At the HISS level, interstitial O near the interface of SiO2 on Si0.75Ge0.25(110) strained to Si (0.6 Å into the Si0.75Ge0.25 from interface 1, bonded to 2 Si at charge 0, Fermi level at the VBM of Si0.75Ge0.25, against O2 molecules) (remark: one site in one model; not checked against measurements) shows a ΔEf, charge state 0 of -3.22 eV. According to HSE06, a Mg–vacancy defect pair (Mg_Zr–V_O) in monoclinic zirconia (space group P21/c) (charge +1, spin 1/2, on the O site with 3 Zr at a mean 2.09 Å, about C1 symmetry, nucleus: O with 3 Zr at 2.05 to 2.20 Å, 2.6 Å from the atom with the most spin) (remark: this charge is never the stable one) has an oxygen-17 hyperfine interaction tensor eigenvalue closest to zero of -3.75 MHz, an intermediate-magnitude principal value of the ¹⁷O hyperfine tensor of -4.18 MHz, a principal component of A(¹⁷O) with the largest absolute value of -40.2 MHz and a core-polarization contribution to the ¹⁷O isotropic hyperfine coupling constant of 10.1 MHz. At the binary-encounter-Bethe (BEB) theory on G0W0 levels//ωB97X-D3(BJ) level, gaseous WH2F2 (name: difluorodihydridotungsten) (remark: not checked against measurements; a ground state's spin is unsure) shows a Maxwellian-averaged ionization rate coefficient at an electron temperature of 2 eV of 2.2e-16 m³/s, a Maxwellian-averaged ionization rate coefficient at an electron temperature of 3 eV of 1.6e-15 m³/s, a Maxwellian-averaged ionization rate coefficient at an electron temperature of 5 eV of 1e-14 m³/s and a Maxwellian-averaged ionization rate coefficient at an electron temperature of 10 eV of 5.4e-14 m³/s. According to RPBE on r2SCAN+rVV10 geometries, a shorted capacitor of polar (Pca21) Hf0.5Zr0.5O2 (001) between RuAl(110) electrodes (8 cation planes thick, ordered alloy, CsCl-type RuAl strained to fit the film, abrupt single-domain model, polarization counted from cubic fluorite, with 1/2 O removed and 1/2 F added for each outermost cation at its top interface, at the top electrode) (remark: the same calculation in r2SCAN+rVV10 missed its lab check; includes any change in the interface's bonding) has a ΔφBn on switching P from pointing toward the electrode to pointing away from it of -0.70 eV. At the RPBE on rescaled r2SCAN geometries level, an additional C atom in a-TaC (in one cell, at the highest saddle of the easiest endless path, with nearby atoms C 1.39, Ta 2.02, Ta 2.05, Ta 2.31 Å away, without zero-point energy) (remark: not checked against measurements; exchange with the host's own atoms wasn't searched, and may be easier; for H in metallic glasses such barriers are mostly above the measured ones; a learned potential made the glass) shows a permeation barrier per C atom with respect to diamond of 2.64 eV and an activation energy for diffusion of 2.67 eV. According to HISS, N substituting for O near the a-HfO2/a-In3GaZn2O8 interface (0.5 Å into the amorphous HfO2 from interface 1, at a site bonded to 2 Hf + 1 In + 1 Zn, Fermi level at the VBM of amorphous In3GaZn2O8, against N2 molecules and O2 molecules) (remark: one site in one model; not checked against measurements) has a ΔEf, charge state 0 of 5.41 eV and a ΔEf, charge state -1 of 6.74 eV. At the PBEsol ΔSCF on HSE06 geometries level, a Ga atom (bonded to 1 O at 1.91 Å and 3 N at 1.92 to 1.96 Å; bonded to the added O; 1.6 Å into the GaN from the interface at the N face (000-1) of GaN) at an N dangling bond (backed by three Ga) with O in place of the N (charge 0; 1.2 Å into the GaN from the interface at the N face (000-1) of GaN) in a stack of Al2SiO5 on GaN(0001) (remark: atoms' shifts narrowly missed their lab check; one small model of the interface) shows a Ga 2p core-level shift relative to the same atom in the defect-free structure of 0.17 eV, a ΔEB^initial(Ga 2p) vs. the same atom without the defect of 0.07 eV and a core-hole screening contribution to the Ga 2p shift with respect to the same atom in the absence of the defect of 0.10 eV. At the r2SCAN-D4//ωB97X-D3(BJ) level, the RhF6···CH3C(O)OH reactant complex on the gas-phase protonolysis pathway to Rh(CH3C(O)O)F5 + HF (quartet) (remark: not checked against measurements) shows a 298 K enthalpy referenced to the isolated reactants of -50.7 kJ/mol. According to rev-vdW-DF2, SiHCl3* → SiHCl2* + Cl* on Si-terminated RhSi(011) (MnP type, b < a < c) with 20.2 Rh nm⁻² preadsorbed (1.58 nm² cell) (remark: this method missed its lab check on clean surfaces' barriers; the saddle is mainly another motion than the bond's breaking) has an Ea,rev (from separately adsorbed products) of 2.85 eV and a transition-state energy referenced to the vapour-phase reactant of -0.70 eV. According to r2SCAN, an O atom (bonded to 3 In and 1 Ga; 3.68 Å from the defect) at an O vacancy (charge 0; the missing O was bonded to 3 In and 1 Ga; nearest metals In at 1.7 Å, Ga at 2.1 Å, In at 2.3 Å, In at 2.4 Å and Ga at 3.0 Å) in amorphous In-Ga oxide (In:Ga = 1:2) (remark: such values missed their lab check; a learned potential made the glass) has a C_Q (e²qQ/h) of ¹⁷O of 1.45 MHz and an asymmetry parameter η of the electric field gradient tensor of 0.52. At the PBEsol at r2SCAN's lattice level, a Si–vacancy defect pair (Si_Al–V_Al) in aluminum nitride (AlN) (charge 0, C1 symmetry, local vibrational mode: the only one, mainly a stretch of N-Si) shows a harmonic vibrational frequency of 952 1/cm. According to HSE06, a Si vacancy near the interface of Si3N4 on Si(111) (4.6 Å into the Si from interface 1, at a site bonded to 4 Si) (remark: one site in one model; shallow levels aren't counted; a nearby site is lower; a lower state of another sort isn't counted) has a preferred charge state for a Fermi level at the Si valence-band edge of 1 e and a q at EF = E_CBM of Si of -1 e.